Calculated properties

When MgAuZn2 [P4/mmm] is calculated with HSE06, the calculated band gap E_g is 0.00 eV.
We ran LDA on In2K3Br5 [I4/mmm] (remark: doubtful: it includes the strain energy of another functional's geometry) and found that its formation energy from the elements is -1.49 eV atom⁻¹.
We ran PBEsol on HgCs2Po2 [C2/m] (+0.5% uniaxial strain parallel to [001]) and found that its volume per atom is 51.2 A^3/atom.
When MnSrF6 [R-3m] is calculated with PET-OMat-S (machine-learned potential), the elastic stiffness c44 is 22.59 GPa, the isotropic Poisson ratio (VRH) is 0.372, the polycrystalline P-wave velocity is 4.279 km/s, the v_t (polycrystal) is 1.934 km/s and the Θ_D (elastic) is 275.3 K.
When SnCoFe2 [F-43m] is calculated with HSE06 (remark: doubtful: the run may have ended in a false, metastable or unconverged electronic or spin state), the softest optical mode frequency at q = 0 (negative if unstable) is -154.7 cm⁻¹.
We ran r2SCAN+SOC on In2Se [Cmcm] and found that its mean density of states in a window of roughly ±0.2 eV centred on E_F is 0.217 states/eV per atom.
When Mg2GeO4 [Fd-3m] (at 3 GPa) is calculated with PBEsol, the unit-cell parameter a is 8.214 Å, the ρ_calc is 4.440 g/cm3, the average nearest-neighbor distance is 1.859 Å, the min. Mg–1NN distance is 2.051 Å, the maximum distance from Mg to its first-shell neighbors is 2.051 Å and the volume change is -1.665 %. As measured, Mg2GeO4 (spinel, Fd-3m) at ambient pressure has a = 8.255 Å and a density of 4.389 g/cm³ (single crystal, 298 K).
When GdPd2In [Fm-3m] (+2% biaxial strain in the (001) plane) is calculated with HSE06 (remark: without LO-TO splitting), the top zone-centre optical mode is 141 cm⁻¹.